{"formula": "Sr3BrCl5", "sg": "Amm2", "case": "on the lattice of Ba3BrCl5", "xc": "HSE06+BSE", "n(589 nm) with excitonic effects": 1.897}
{"formula": "ordered Si0.5Sn0.5O2", "sg": "P2_1/c, No. 14", "xc": "HSE06+BSE", "n(589 nm) with excitonic effects": 1.949}
{"formula": "wurtzite BeO", "sg": "P63mc", "observed": "refractive index = 1.719 (hexagonal, 293 K)", "xc": "G0W0+BSE", "n(589 nm) with excitonic effects": 1.746}
{"formula": "zinc-blende gallium nitride", "case": "shear strain of +1.5% between the [110] and [001] directions", "observed": "unstrained GaN (zincblende, F-43m): refractive index = 2.5 (at 413 nm)", "xc": "HSE06+BSE", "n(589 nm) with excitonic effects": 2.549}
{"formula": "ringwoodite (magnesium orthosilicate)", "case": "under biaxial strain of +3% in the (110) plane", "observed": "unstrained Mg2SiO4 (forsterite, Pnma): refractive index = 1.66 (at 589 nm)", "xc": "HSE06+BSE", "n(589 nm) with excitonic effects": 1.757}
{"formula": "wurtzite magnesium telluride", "case": "shear strain of +4.5% between the [11-20] and [0001] directions", "xc": "HSE06+BSE", "n(589 nm) with excitonic effects": 2.746}
{"formula": "K2Mg2Si2O7", "sg": "P-31m", "case": "at 1.5 GPa", "xc": "HSE06+BSE", "n(589 nm) with excitonic effects": 1.751}
{"formula": "ordered Ga0.2Al0.8N", "sg": "Immm, No. 71", "case": "ε_[010] = +3%, uniaxial", "xc": "HSE06+BSE", "n(589 nm) with excitonic effects": 2.365}
{"formula": "Al2B3N5", "sg": "Imm2, No. 44", "xc": "HSE06+BSE", "n(589 nm) with excitonic effects": 2.189}
{"formula": "NaLuO2", "sg": "P6_3/mmc, No. 194", "xc": "HSE06+BSE", "n(589 nm) with excitonic effects": 1.993}
{"formula": "BaCa2S3", "sg": "P-3m1, No. 164", "case": "cell parameters taken from BaSr2S3", "xc": "HSE06+BSE", "n(589 nm) with excitonic effects": 2.401}
{"formula": "tetragonal double perovskite Sr2GaSbO6", "xc": "HSE06+BSE", "n(589 nm) with excitonic effects": 2.052}
{"formula": "CsBeCl3", "sg": "Cmc2_1, No. 36", "xc": "HSE06+BSE", "n(589 nm) with excitonic effects": 1.760}
{"formula": "Sr2GeO4", "sg": "I4/mmm", "xc": "HSE06+BSE", "n(589 nm) with excitonic effects": 2.045}
{"formula": "GeSiO3", "sg": "R-3, No. 148", "xc": "HSE06+BSE", "n(589 nm) with excitonic effects": 2.140}
{"formula": "SnSi5C6", "sg": "P31m, No. 157", "xc": "G0W0+BSE", "n(589 nm) with excitonic effects": 2.750}
{"formula": "bismuth indate", "sg": "Pmc2_1, No. 26", "case": "cell parameters taken from BiGaO3", "xc": "HSE06+BSE", "n(589 nm) with excitonic effects": 2.500}
{"formula": "GeClBr", "sg": "C2/m, No. 12", "xc": "HSE06+BSE", "n(589 nm) with excitonic effects": 2.462}
{"formula": "SrMgO2", "sg": "P4/nmm, No. 129", "case": "cell parameters taken from BaMgO2", "xc": "G0W0+BSE", "n(589 nm) with excitonic effects": 1.947}
{"formula": "ordered Ge0.5Si0.5O2", "sg": "Cmmm, No. 65", "xc": "HSE06+BSE", "n(589 nm) with excitonic effects": 1.857}
{"formula": "HfSi2GeO8", "sg": "Cmm2", "case": "at 1.5 GPa", "xc": "HSE06+BSE", "n(589 nm) with excitonic effects": 2.002}
{"formula": "MgLu2GeO6", "sg": "R3", "xc": "HSE06+BSE", "n(589 nm) with excitonic effects": 1.997}
{"formula": "ZnHfO3", "sg": "R3c", "xc": "HSE06+BSE", "n(589 nm) with excitonic effects": 2.116}
{"formula": "MgSe", "sg": "R3m", "case": "+1.6% uniaxial strain along [1-100]", "observed": "unstrained MgSe (rock salt, Fm-3m): refractive index = 2.44 (at 589 nm)", "xc": "HSE06+BSE", "n(589 nm) with excitonic effects": 2.407}